When SmMn6Sn4Ge2 [P6/mmm, no. 191] is calculated with r2SCAN+DMFT at 600 K with a fixed double counting, paramagnetic, with an assumed rate for phonons, the DMFT-calculated specific electrical resistance at 600 K is 230 micro-ohm cm and the paramagnetic DMFT Seebeck coefficient at 600 K is -5 uV/K.